According to LDA, a Cu atom occupying a Sn lattice site in ordered SnS0.5Te0.5 (#166) (1 in every 14 substituted) has a substitution energy of 0.98 eV. According to r2SCAN+rVV10, an atomically thin sheet of GeBiSbTe4 (#160) (1 monolayer) (remark: doubtful) has an electron affinity of 4.76 eV. According to PBE+D3, an atomically thin sheet of ordered InTe0.5Se0.5 (#160) (1 monolayer) (remark: doubtful: it includes the strain energy of another functional's geometry) has a formation energy of -0.42 eV/atom. At the PBEsol+U level, ordered Sr1.5Ca0.5PbTiO6 (#81) (remark: doubtful: it includes the strain energy of another functional's geometry) shows an energy of mixing from Sr2PbTiO6 and Ca2PbTiO6 in the I4/m structure of 2.425 meV/atom.